rhombohedral Cr₇Ge (chromium germanide) (space group #166), near configuration by PBEsol -> average DOS within approximately ±0.4 eV of the Fermi level 0.757 states/eV per atom, total spin magnetic moment of the cell 0.000 μ_B, largest local spin magnetic moment μ_spin 0.000 μ_B, E_int of the pair (< 0 for attraction) 0.323 eV
tetragonal LaN₂ (lanthanum nitride) (space group #139), neutral missing La atom (V(La)), 24 atoms per supercell by HSE06 -> average DOS within approximately ±0.4 eV of the Fermi level 0.430 states/eV per atom
A15 V₃Ge (space group #223), substitutional Mo impurity at the vanadium site (Mo(V)), 8.33% Mo-doped by optPBE-vdW -> average DOS within approximately ±0.4 eV of the Fermi level 1.217 states/eV per atom
cubic intermetallic NpAl₂ (space group #227) by PBEsol -> average DOS within approximately ±0.4 eV of the Fermi level 1.917 states/eV per atom, spin polarization around the Fermi energy 69.05 %, largest local spin magnetic moment μ_spin 3.711 μ_B [expt.: ordered moment 1.5 μB (cubic Laves phase (MgCu2 type), for Np, neutron diffraction or Mössbauer)]
As10Te3 (space group R-3m), neutral As-on-Te antisite (3-fold site), 52-atom cell by LDA -> average DOS within approximately ±0.4 eV of the Fermi level 0.188 states/eV per atom
tetragonal intermetallic MnGaAl (space group #131), neutral missing Ga atom (V(Ga)), 24 atoms per supercell by r2SCAN -> average DOS within approximately ±0.4 eV of the Fermi level 0.479 states/eV per atom, spin polarization around the Fermi energy -27.52 %, total spin magnetic moment of the cell 18.17 μ_B, largest local spin magnetic moment μ_spin 2.809 μ_B
orthorhombic HfV₂P (hafnium vanadium phosphide) (space group #63), neutral missing P atom (Va(P)), 24 atoms per supercell by HSE06 -> average DOS within approximately ±0.4 eV of the Fermi level 0.428 states/eV per atom
monoclinic intermetallic HfZr₅Al₆ (space group #12), dopant pair: middle by BEEF-vdW -> average DOS within approximately ±0.4 eV of the Fermi level 0.785 states/eV per atom
monoclinic Sc₆Se₂S₃ (space group #12), substitutional P impurity at the S site (P(S)) (site 2 of 2), 1-in-9 replacement by optB88-vdW -> average DOS within approximately ±0.4 eV of the Fermi level 0.547 states/eV per atom
tetragonal ZrNbTa₂Si₂ (zirconium niobium tantalum silicide) (space group #99) by r2SCAN -> average DOS within approximately ±0.4 eV of the Fermi level 0.407 states/eV per atom
tetragonal intermetallic Lu₂Ni₂In (space group #127) by SG4 -> average DOS within approximately ±0.4 eV of the Fermi level 0.691 states/eV per atom
cubic Ba₂ScZrO₆ (barium scandium zirconium oxide) (space group #225), substitutional Hf impurity at the Zr site (Hf(Zr)), 1-in-4 replacement by r2SCAN+rVV10 -> average DOS within approximately ±0.4 eV of the Fermi level 0.710 states/eV per atom